Calculated properties

With r²SCAN, we obtain for V$_{2}$CrPd$_{9}$ (P4/mmm) an electrons per atom (filled shells, V 3d) of 3.7, a band centre from the Fermi level (filled shells, V 3d) of -2.01 eV, an electrons per atom (filled shells, Cr 3d) of 4.8, a band centre from the Fermi level (filled shells, Cr 3d) of -1.71 eV, an electrons per atom (filled shells, Pd 4d) of 9.3 and a band centre from the Fermi level (filled shells, Pd 4d) of -3.03 eV.
Calculations on LiEuBS$_{3}$ (Pnma) with r²SCAN yield a distance to the next valence band of its spin of 0.00 eV and a distance to the valence top of the other spin of 2.07 eV.
With r²SCAN, we obtain for Ta$_{3}$V$_{2}$Ga$_{3}$ (P6$_{3}$/mcm) a field gradient Vzz (Ta) of 10.6 ×10²¹ V/m², a field gradient's asymmetry (Ta) of 0.05, a quadrupole coupling size (Ta) of 816 MHz, a highest NQR line (Ta) of 175 MHz, a field gradient Vzz (V) of -2.65 ×10²¹ V/m² and a field gradient's asymmetry (V) of 0.00.
With r²SCAN+U, we obtain for Mg$_{2}$MnO$_{4}$ (Cmmm) a quadrupole coupling size (Mn) of 20.2 MHz and a highest NQR line (Mn) of 5.36 MHz.